Calculated properties

We ran optB88-vdW on TeSeO4 in P21 and found that its total magnetic moment per atom is 0.00 μ_B/atom.
When HgHf2S4 in #164 is calculated with r²SCAN, the total magnetic moment per atom is 0.00 μ_B/atom.
We ran SCAN on Ba2LuAgO3Te in P4/nmm and found that its total magnetic moment per atom is 0.00 μ_B/atom.
We ran r2SCAN+rVV10 on KSc9Mg9B30 in #157 and found that its total magnetic moment per atom is 0.00 μ_B/atom.